Calculated properties

Task: estimate the r2SCAN+rVV10 result for C18H42N4O4 [P-1].
Answer: mean Bader basin volume (C) 7.6 Å³, mean Bader basin volume (H) 5.7 Å³, mean Bader basin volume (O) 16.0 Å³ and mean Bader basin volume (N) 16.7 Å³

Task: estimate the r²SCAN result for Nb3MnB7 [Cmcm] (remark: metallic, and in good metals electrons carry most of the heat).
Answer: bulk over shear modulus 1.34, longitudinal sound speed 9.06 km/s, transverse sound speed 5.55 km/s, mean sound speed 6.13 km/s, Debye temperature 872 K and minimum lattice thermal conductivity 2.6 W/(m K)

Task: estimate the r²SCAN result for Co3Al2Si [P4/mmm].
Answer: electrons per atom (filled shells, Co 3d) 8.1, band centre from the Fermi level (filled shells, Co 3d) -2.17 eV, electrons per atom (filled shells, Al 3p) 2.3, band centre from the Fermi level (filled shells, Al 3p) -4.58 eV, electrons per atom (filled shells, Si 3p) 2.9 and band centre from the Fermi level (filled shells, Si 3p) -5.45 eV

Q: What does r2SCAN+rVV10 shifted to the HSE06 gap give for C3H8N2O6Zn [P212121]?
A: The refractive index at 589 nm (along a) is 1.53, the refractive index at 589 nm (along b) is 1.55 and the refractive index at 589 nm (along c) is 1.56.

Q: What does r2SCAN+rVV10 give for K4La3US8 [R-3m]?
A: The mean Bader charge (K) is 0.81 e, the mean Bader charge (La) is 1.90 e, the mean Bader charge (U) is 1.97 e and the mean Bader charge (S) is -1.36 e.

Task: estimate the r²SCAN result for Ti5GaGe3 [P63/mcm].
Answer: nearest neighbours (Ti–Ga) 2.54 Å, nearest neighbours (Ti–Ge) 2.63 Å and nearest neighbours (Ti–Ti) 2.67 Å

Task: estimate the r²SCAN result for BaRhIrP2 [I-4m2].
Answer: nearest neighbours (Ir–P) 2.35 Å, nearest neighbours (Rh–P) 2.35 Å and nearest neighbours (Ba–P) 3.38 Å

Q: What does r²SCAN give for Mg6Rh5Bi [Immm]?
A: The states at the Fermi level per eV per atom of its element (Rh 4d) is 0.42, the states at the Fermi level per eV per atom of its element (Bi 6s) is 0.042 and the states at the Fermi level per eV per atom of its element (Bi 6p) is 0.49.

Task: estimate the r2SCAN+rVV10 result for Ba5GeSb2 [Pnma].
Answer: electron mass (along b) 0.60 m_e, electron mass (along c) 0.96 m_e and electron mass (along a) 1.1 m_e

Task: estimate the r²SCAN result for La2Cu2Ag3 [C2/m].
Answer: states at the Fermi level per eV per atom of its element (La 5d) 1.15, states at the Fermi level per eV per atom of its element (La 4f) 0.10, states at the Fermi level per eV per atom of its element (Cu 3d) 0.087 and states at the Fermi level per eV per atom of its element (Ag 4d) 0.045

Task: estimate the r²SCAN result for RbRh5S8 [C2/m].
Answer: nearest neighbours (Rh–S) 2.31 Å and nearest neighbours (Rb–S) 3.34 Å

Task: estimate the r²SCAN result for ordered Hf0.75Ti0.25 [Imm2].
Answer: mean Bader basin volume (Hf) 22.9 Å³ and mean Bader basin volume (Ti) 15.9 Å³

Q: What does r²SCAN give for Sc4SiPSe2 [P2/m]?
A: The elastic constant (C11) is 164 GPa, the elastic constant (C12) is 45.8 GPa, the elastic constant (C13) is 53.8 GPa, the elastic constant (C22) is 162 GPa, the elastic constant (C23) is 55.0 GPa and the elastic constant (C33) is 152 GPa.

Q: What does r2SCAN+rVV10 give for Ba3Zn2Bi4 [C2/m]?
A: The nearest neighbours (Zn–Bi) is 2.86 Å and the nearest neighbours (Ba–Bi) is 3.42 Å.

Q: What does r²SCAN give for BaMgZnV2O8 [Iba2]?
A: The field gradient Vzz (Ba) is -1.10 ×10²¹ V/m², the field gradient's asymmetry (Ba) is 0.07, the quadrupole coupling size (Ba) is 6.28 MHz, the highest NQR line (Ba) is 3.14 MHz, the field gradient Vzz (Mg) is -0.86 ×10²¹ V/m² and the field gradient's asymmetry (Mg) is 0.55.

Task: estimate the r²SCAN result for FeAsTe [P21/c].
Answer: elastic constant (C46) -21.9 GPa